DFT results

Q: What does GGA-PBEsol give for PbHfS3 (010) [Pnma, no. 62] (5.7 Å thick film) (remark: doubtful: it includes the strain energy of another functional's geometry)?
A: The E_surf is 0.7 J/m2.

Q: What does GGA-PBEsol give for Fe3Mo [Fm-3m, no. 225]?
A: The magnetization M is 1.4 μB per atom.

When Ge (Fd-3m) is measured, the work function is 4.56 eV (thermal work function).
Q: What does WC give for Ge (0001) [P6_3/mmc, no. 194] (5.0 Å thick film)?
A: The workfunction is 4.2 eV.

Task: estimate the LDA result for ordered InP0.5Sb0.5 [P-4m2, no. 115].
Answer: a-axis length 4.353 Å and c 12.26 Å

Task: estimate the PET-OMat-S (machine-learned potential) result for TiTaSi4 [F222, no. 22].
Answer: ΔHf -0.5 eV per atom

Q: What does PBE+D3(BJ) give for a sheet of MgBrI [P3m1] (1 layer) (remark: doubtful)?
A: The E_vac − E_VBM is 6.2 eV.

Task: estimate the optB88-vdW result for TiNbCo4 [F-43m, no. 216] (remark: doubtful).
Answer: largest atomic spin magnetic moment 0.001 μB

Q: What does r²SCAN+rVV10 give for wolframite-type ScNbO4 (001) (10.1 Å thick film)?
A: The electron affinity is 3.6 eV.

Task: estimate the revTPSS result for ordered Mg0.5Zn0.5O (100) [Pmmn, no. 59] (4.6 Å thick film) (remark: doubtful: it includes the strain energy of another functional's geometry).
Answer: E_surf 2.1 J/m2

Q: What does GGA-PBEsol give for a thin (110)-oriented layer of AlN (thickness ≈ 11 Å, Sc substituted for the outermost Al)?
A: The electron affinity is 1.9 eV.

Task: estimate the GGA-PBE result for CoNi2Fe3 [P3m1].
Answer: DOS near EF (about ±0.4 eV) 0.865 states/eV per atom, spin polarisation in the vicinity of the Fermi level -54.68 % and largest atomic spin magnetic moment 2.776 μB

Q: What does r²SCAN give for TiCrO4 (100) [Pmn2_1, no. 31] (4.4 Å thick film)?
A: The magnetization M is 0.3 μB per atom.